* tetragonal Co2RuZrC (P4/mmm): PBEsol+DMFT largest lasting moment of a d shell in the paramagnet 0.178 μB, largest instantaneous moment of a d shell 1.495 μB, mass enhancement of the quasiparticles 1.395
* hexagonal SnNi2Sb (P-6m2), +2.4% biaxial strain parallel to (0001), zero out-of-plane strain: PBEsol+DMFT largest lasting moment of a d shell in the paramagnet 0.066 μB, largest instantaneous moment of a d shell 0.975 μB, mass enhancement of the quasiparticles 1.272
* trigonal MnLaSbO6 (P312), -3% biaxial strain parallel to (10-10), zero out-of-plane strain: PBEsol+DMFT largest lasting moment of a d shell in the paramagnet 2.937 μB, largest instantaneous moment of a d shell 3.138 μB
* VOsPt2 (P4/mmm): PBEsol+DMFT largest lasting moment of a d shell in the paramagnet 0.410 μB, largest instantaneous moment of a d shell 1.868 μB, mass enhancement of the quasiparticles 1.256
* tetragonal Ni2HfSi2 (I4/mmm): PBEsol+DMFT largest lasting moment of a d shell in the paramagnet 0.063 μB, largest instantaneous moment of a d shell 0.963 μB, mass enhancement of the quasiparticles 1.135
* Mg3MoP4 (Pmn21): PBEsol+DMFT largest lasting moment of a d shell in the paramagnet 0.000 μB, largest instantaneous moment of a d shell 1.747 μB
* cubic Sn2Mo6O (Fm-3m): PBEsol+DMFT largest lasting moment of a d shell in the paramagnet 0.136 μB, largest instantaneous moment of a d shell 1.721 μB, mass enhancement of the quasiparticles 1.152
* Na2NiO2 (R-3m): PBEsol+DMFT largest lasting moment of a d shell in the paramagnet 1.658 μB, largest instantaneous moment of a d shell 1.782 μB, mass enhancement of the quasiparticles 3.426
* tetragonal Ir8Mn (I4/mmm): PBEsol+DMFT largest lasting moment of a d shell in the paramagnet 1.649 μB, largest instantaneous moment of a d shell 2.624 μB, mass enhancement of the quasiparticles 1.662
* monoclinic ZrNiCu2O4 (P2/m): PBEsol+DMFT largest lasting moment of a d shell in the paramagnet 1.881 μB, largest instantaneous moment of a d shell 1.919 μB
* tetragonal Ni2BaP2 (I4/mmm), +3.6% biaxial strain parallel to (001), zero out-of-plane strain: PBEsol+DMFT largest lasting moment of a d shell in the paramagnet 0.060 μB, largest instantaneous moment of a d shell 1.011 μB, mass enhancement of the quasiparticles 1.194
* zinc blende CoN, uniaxial strain ε = -1.5% along [110]: PBEsol+DMFT largest lasting moment of a d shell in the paramagnet 0.279 μB, largest instantaneous moment of a d shell 1.640 μB, mass enhancement of the quasiparticles 1.452
* Pd3S2 (R32): PBEsol+DMFT largest lasting moment of a d shell in the paramagnet 0.038 μB, largest instantaneous moment of a d shell 0.861 μB, mass enhancement of the quasiparticles 1.098
* rhombohedral PdTe (R-3m): PBEsol+DMFT largest lasting moment of a d shell in the paramagnet 0.011 μB, largest instantaneous moment of a d shell 0.756 μB, mass enhancement of the quasiparticles 1.022
* trigonal Hf5NbC6 (P-3m1): PBEsol+DMFT largest lasting moment of a d shell in the paramagnet 0.053 μB, largest instantaneous moment of a d shell 1.646 μB, mass enhancement of the quasiparticles 1.023
* orthorhombic RuB2, under biaxial strain of +1% in the (100) plane: PBEsol+DMFT largest lasting moment of a d shell in the paramagnet 0.051 μB, largest instantaneous moment of a d shell 1.507 μB, mass enhancement of the quasiparticles 1.075
* monoclinic PdCsBr3 (C2/m), under biaxial strain of +3% in the (100) plane: PBEsol+DMFT largest lasting moment of a d shell in the paramagnet 0.000 μB, largest instantaneous moment of a d shell 0.800 μB
* orthorhombic TiSe2 (Pbcn): PBEsol+DMFT largest lasting moment of a d shell in the paramagnet 0.000 μB, largest instantaneous moment of a d shell 1.451 μB
* cubic Cu3Cr (Pm-3m): PBEsol+DMFT (remark: not the ground state) largest lasting moment of a d shell in the paramagnet 4.199 μB, largest instantaneous moment of a d shell 4.300 μB
* rhombohedral Sn4NiPd2 (R-3m): PBEsol+DMFT largest lasting moment of a d shell in the paramagnet 0.051 μB, largest instantaneous moment of a d shell 0.974 μB, mass enhancement of the quasiparticles 1.103
* orthorhombic TiAuAgCs2S4 (C222), pressure: 1.5 GPa: PBEsol+DMFT largest lasting moment of a d shell in the paramagnet 0.008 μB, largest instantaneous moment of a d shell 1.500 μB
* tetragonal Pt8Co (I4/mmm), +1.5% biaxial strain parallel to (001), zero out-of-plane strain: PBEsol+DMFT largest lasting moment of a d shell in the paramagnet 1.847 μB, largest instantaneous moment of a d shell 2.029 μB
* TiTa2Ge2Si4 (C222): PBEsol+DMFT largest lasting moment of a d shell in the paramagnet 0.099 μB, largest instantaneous moment of a d shell 1.631 μB, mass enhancement of the quasiparticles 1.037
* cubic VCsAs2 (Fd-3m): PBEsol+DMFT largest lasting moment of a d shell in the paramagnet 0.268 μB, largest instantaneous moment of a d shell 1.859 μB, mass enhancement of the quasiparticles 1.284
* orthorhombic AgPd2V (Fmmm): PBEsol+DMFT largest lasting moment of a d shell in the paramagnet 1.997 μB, largest instantaneous moment of a d shell 2.626 μB, mass enhancement of the quasiparticles 3.183
* Ti2Pt (C2/m): PBEsol+DMFT largest lasting moment of a d shell in the paramagnet 0.085 μB, largest instantaneous moment of a d shell 1.631 μB, mass enhancement of the quasiparticles 1.138
* tetragonal SnCuNi2 (I4/mmm), under biaxial strain of +1% in the (001) plane: PBEsol+DMFT largest lasting moment of a d shell in the paramagnet 0.067 μB, largest instantaneous moment of a d shell 0.944 μB, mass enhancement of the quasiparticles 1.320
* orthorhombic CoGe (Pnma): PBEsol+DMFT largest lasting moment of a d shell in the paramagnet 0.215 μB, largest instantaneous moment of a d shell 1.377 μB, mass enhancement of the quasiparticles 1.436
* rhombohedral GaCo3Mg2 (R-3m), +2% biaxial strain parallel to (0001), zero out-of-plane strain: PBEsol+DMFT largest lasting moment of a d shell in the paramagnet 0.776 μB, largest instantaneous moment of a d shell 1.530 μB, mass enhancement of the quasiparticles 2.530
* HfTi2Fe3Al6 (Imm2), on the lattice of HfTi2Ru3Al6: PBEsol+DMFT largest lasting moment of a d shell in the paramagnet 0.201 μB, largest instantaneous moment of a d shell 1.817 μB
* rhombohedral SnNiLa2 (R3m): PBEsol+DMFT largest lasting moment of a d shell in the paramagnet 0.064 μB, largest instantaneous moment of a d shell 1.021 μB, mass enhancement of the quasiparticles 1.139
* trigonal TiSn4S4Se6 (P3m1): PBEsol+DMFT largest lasting moment of a d shell in the paramagnet 0.000 μB, largest instantaneous moment of a d shell 1.426 μB